DFT results

Formula, Method, Energy of formation relative to the atom in the silicon crystal [eV], Total-energy change for the migration step [eV]
"Si diffusion jump along the Si³⁺-O-Si⁴⁺ linkage at the +3.2% strained Si(110)/SiO2 interface (model C, across 13, ∠Si-O-Si = 136°)", HSE, 2.49, 0.07